Q: What does DFT-r2SCAN give for a neutral Ir vacancy in Mg3Ir (P63/mmc) (Ir-rich)?
A: The ΔE_f is 1.71 eV.

Task: estimate the DFT-r2SCAN result for the neutral Cu vacancy in L10 NiCu (Cu-rich).
Answer: ΔE_f 1.60 eV

Q: What does DFT-r2SCAN give for the neutral Cr vacancy in tetragonal MoCr₂MnAl₂ intermetallic (#99) (site 1a at 0 0 0.36, Cr-rich)?
A: The ΔE_f is 1.28 eV.

Q: What does DFT-r2SCAN give for the neutral Cr vacancy in tetragonal CrCoRh₆ intermetallic (#123) (Cr-rich)?
A: The ΔE_f is 2.69 eV.

Q: What does DFT-r2SCAN give for the neutral Nb vacancy in orthorhombic B4 C4 Nb7 (#71) (site 4j at 0.5 0 0.08, Nb-rich)?
A: The ΔE_f is 4.45 eV.

Task: estimate the DFT-r2SCAN result for the neutral Sn vacancy in Heusler Co₂HfSn (#225) (Sn-rich) (remark: ends as Co on Sn's site beside a vacancy of Co).
Answer: ΔE_f 2.24 eV

Task: estimate the r2SCAN+rVV10 result for the neutral Mg vacancy in orthorhombic ordered Mg₀.₅Cd₀.₅Te (#26) (Mg-rich).
Answer: ΔE_f 4.17 eV

Q: What does DFT-r2SCAN give for the neutral Si vacancy in hexagonal Al₄SiC₄ (Si-rich)?
A: The ΔE_f is 6.75 eV.

Task: estimate the DFT-r2SCAN result for the neutral Na vacancy in tetragonal sodium praseodymium titanium oxide (NaPrTiO₄) (#129) (Na-rich).
Answer: ΔE_f 4.20 eV

Task: estimate the DFT-r2SCAN result for the neutral O vacancy in delafossite copper(I) gallium oxide (O-rich).
Answer: ΔE_f 5.00 eV

Q: What does DFT-r2SCAN give for a neutral Mg vacancy in Mg3Ta2O8 (Cmce) (site 8e at 0.25 0.13 0.25, Mg-rich)?
A: The ΔE_f is 10.05 eV.

Task: estimate the r2SCAN+U result for the neutral Sc vacancy in cubic manganese scandium oxide (Mn₂Sc₂O₇) (#227) (Sc-rich).
Answer: ΔE_f 13.83 eV

Q: What does DFT-r2SCAN give for the neutral Ag vacancy in orthorhombic barium silver tin sulfide (BaAg₂SnS₄) (#23) (Ag-rich)?
A: The ΔE_f is 0.21 eV.

Q: What does DFT-r2SCAN give for the neutral Ba vacancy in monoclinic barium pyroselenite (BaSe₂O₅) (#14) (Ba-rich)?
A: The ΔE_f is 11.28 eV.

Task: estimate the DFT-r2SCAN result for a neutral Pd vacancy in PdIn (Pm-3m) (Pd-rich).
Answer: ΔE_f 0.81 eV

Task: estimate the DFT-r2SCAN result for the neutral Pd vacancy in monoclinic palladium bismuth sulfide (Pd₃Bi₂S₂) (#12) (site 4g at 0 0.22 0, Pd-rich).
Answer: ΔE_f 0.90 eV

Q: What does DFT-r2SCAN give for a neutral Si vacancy in hexagonal Mn5Si3 (P63/mcm) (Si-rich)?
A: The ΔE_f is 2.72 eV.

Task: estimate the DFT-r2SCAN result for a neutral Mg vacancy in MgMoN2 (P63/mmc) (Mg-rich).
Answer: ΔE_f 2.23 eV

Q: What does DFT-r2SCAN give for the neutral Al vacancy in triclinic Al11 N1 O15 (#1) (site 1a at 0.76 0.75 0.74, Al-rich)?
A: The ΔE_f is 9.05 eV.

Task: estimate the r2SCAN+rVV10 result for a neutral S vacancy in VSbS4 (C2/m) (site 4i at 0.38 0 0.73, S-rich).
Answer: ΔE_f 1.59 eV

Q: What does DFT-r2SCAN give for the neutral Mn vacancy in CuAu-I-type MnPd (Mn-rich)?
A: The ΔE_f is 1.51 eV.

Q: What does r2SCAN+rVV10 give for the neutral S vacancy in orthorhombic Cl8 Cs5 I1 S4 U2 (#71) (S-rich)?
A: The ΔE_f is 0.51 eV.

Q: What does DFT-r2SCAN give for the neutral Pd vacancy in orthorhombic CaPd₂Ag₁₀ intermetallic (#69) (Pd-rich)?
A: The ΔE_f is 1.17 eV.

Q: What does DFT-r2SCAN give for a neutral Ca vacancy in CaTa2O6 (Pnma) (Ca-rich)?
A: The ΔE_f is 11.46 eV.